Calculated properties

We ran rev-vdW-DF2//r2SCAN+rVV10 on the etch step *TiF + *O + HF(g) + HF(g) → *TiF-F + *O-H + HF(g) (HF splitting its H-F bond over TiF and O, with a second HF as the proton's relay) on F-terminated rutile TiO$_{2}$(110) with terminal and bridging fluorine densities of 5.2 and 5.2 nm⁻², respectively (1.15 nm² cell) (remark: not checked against measurements; other bonds change too; sensitive to the slab's thickness; the surface is metastable, as it has a lower form) and found that its reaction energy (from the separated reactants to the separated products, at the best site found) is 0.07 eV.
We ran r2SCAN-D4//ωB97X-D3(BJ) on the gas-phase DI channel e⁻ + FeF(CO)$_{4}$ → 2e⁻ + Fe(CO)$_{4}$⁺ + F (remark: not checked against measurements; a ground state's spin is unsure) and found that its thermochemical threshold energy at 0 K is 11.50 eV.
We ran scalar-relativistic ωB97M-V on an isolated neutral Cu–Ba atom pair (lowest electronic state found, relative to the separate atoms) (remark: not checked against measurements) and found that its interaction energy (0.3 Å apart) is 9643.7 eV, its interaction energy (0.35 Å apart) is 6490.2 eV, its interaction energy (0.4 Å apart) is 4550.0 eV, its interaction energy (0.45 Å apart) is 3197.2 eV, its interaction energy (0.5 Å apart) is 2286.6 eV and its interaction energy (0.6 Å apart) is 1261.7 eV.
We ran TASK on r2SCAN geometries on P63mc 4H-SiC with 0.781% substitution of C by N (3.8×10²⁰ cm⁻³) (periodic array of neutral dopants, site beside 4 Si (hexagonal), at the undoped r2SCAN lattice, site symmetry 3m, no spin-orbit coupling) (remark: the same calculation in HSE06 missed its lab check; another form is close in energy, and other methods may prefer it) and found that its Fermi level above the valence band edge is 3.172 eV, its optical effective mass of the electrons is 0.406 m_e and its unscreened plasma energy is 1.13 eV.